Computed values

Calculations on gaseous Ca(OH)2 (name: dihydroxocalcium) with PBE0-D3(BJ)//ωB97X-D3(BJ) (remark: not checked against measurements) yield a VIE of 9.19 eV, an adiabatic ionisation potential (AIP) of 8.65 eV, an adiabatic electron affinity of 0.42 eV and a VDE of the anion of 0.56 eV.

Calculations on gaseous S(O)H (name: hydridooxosulfur) with CCSD(T)//ωB97X-D3(BJ) (remark: not checked against measurements) yield a VIE of 9.94 eV, an adiabatic ionisation potential (AIP) of 9.90 eV, a vertical first electron affinity of 1.11 eV and a VDE of the anion of 1.35 eV.